Calculated properties

Task: estimate the Boltzmann equation in r2SCAN result for NiTeO₄ in No. 13 (temperature: 300).
Answer: mean fractional phonon linewidth ⟨Γ/ω⟩ at room temperature from r²SCAN 0.9 % and proportion of the phonon thermal conductivity due to interband tunnelling at room temperature in r2SCAN 1.46 %

Task: estimate the r2SCAN result for T2-phase Ta₅GeB₂.
Answer: ratio of the two largest principal plasma energies (smaller/larger) 1, α_sol (flat surface) 46 %, luminous transmittance in daylight (10 nm film) 23.8 %, −Re(ε)/Im(ε) at a wavelength of 555 nm 0.00, optical reflectance for 555 nm light 49 % and difference in %R between polarizations (λ = 555 nm) 6 points